DFT results

r2SCAN+rVV10 gives AlN(0001) with a mixed termination of 75% Al–NH<sub>2</sub> and 25% Al–NH<sub>3</sub>, after Cl replaces 6.0 × 10¹⁴ NH<sub>2</sub> per cm² (A = 1.00 nm² per surface cell) (remark: a rebuilt layer, which a real surface needn't reach; the polar slab has an unscreened field) a highest occupied level of the slab's upper half (relative to vacuum) of -6.90 eV and a lowest unoccupied level of the slab's upper half (relative to vacuum) of -2.59 eV. r2SCAN+rVV10 predicts that hydroxylated monoclinic HfO<sub>2</sub>(001), with 7.6 bridging OH per nm², after replacing 0.9 OH per nm² by Br (A = 1.05 nm² per surface cell) has a highest occupied level of the slab's upper half (relative to vacuum) of -6.99 eV and a lowest unoccupied level of the slab's upper half (relative to vacuum) of -2.50 eV. HSE06//r2SCAN+rVV10 gives originally bare MgO(100) in which 0.7 O per nm² were replaced by 2 Br apiece (A = 1.41 nm² per surface cell) a highest occupied level of the slab's upper half (relative to vacuum) of -6.29 eV and a lowest unoccupied level of the slab's upper half (relative to vacuum) of -1.82 eV. r2SCAN+rVV10 gives an initially clean α-Al<sub>2</sub>O<sub>3</sub>(0001) slab in which 7.3 oxygen atoms per nm² have each been exchanged for 2 F (A = 1.37 nm² per surface cell) (remark: a rebuilt layer, which a real surface needn't reach) a highest occupied level of the slab's upper half (relative to vacuum) of -9.09 eV and a lowest unoccupied level of the slab's upper half (relative to vacuum) of -2.42 eV. r2SCAN+rVV10 gives the initially bare InP(110) surface at HF coverage of 6.1 nm⁻² (A = 1.47 nm² per surface cell) (remark: this method missed its lab check on level shifts) a highest occupied level of the slab's upper half (relative to vacuum) of -5.88 eV and a lowest unoccupied level of the slab's upper half (relative to vacuum) of -4.37 eV. HSE06//r2SCAN+rVV10 gives β-Si<sub>3</sub>N<sub>4</sub>(0001) (F: 6.0 nm⁻², NH: 6.0 nm⁻²) plus 0.7 adsorbed HF per nm² (A = 1.50 nm² per surface cell) a highest occupied level of the slab's upper half (relative to vacuum) of -7.02 eV and a lowest unoccupied level of the slab's upper half (relative to vacuum) of -0.95 eV. r2SCAN+rVV10 gives rearranged OH-terminated amorphous SiO<sub>2</sub> with 2.8 OH/nm² replaced by F (A = 1.45 nm² per surface cell) (remark: one patch of a glass that a learned potential made) a highest occupied level of the slab's upper half (relative to vacuum) of -8.70 eV and a lowest unoccupied level of the slab's upper half (relative to vacuum) of -2.18 eV. r2SCAN+rVV10 predicts that Si(110):H (one H atop each top-layer Si atom) at an added H coverage of 9.6 per nm² (A = 1.25 nm² per surface cell) (remark: a rebuilt layer, which a real surface needn't reach; this method missed its lab check on level shifts) has a highest occupied level of the slab's upper half (relative to vacuum) of -5.50 eV and a lowest unoccupied level of the slab's upper half (relative to vacuum) of -3.58 eV. r2SCAN+rVV10 predicts that InGaZnO<sub>4</sub> (amorphous, initially bare) after HBr adsorption to a surface coverage of 3.4 per square nanometer (A = 1.16 nm² per surface cell) (remark: a rebuilt layer, which a real surface needn't reach; one patch of a glass that a learned potential made) has a highest occupied level of the slab's upper half (relative to vacuum) of -7.06 eV and a lowest unoccupied level of the slab's upper half (relative to vacuum) of -4.89 eV.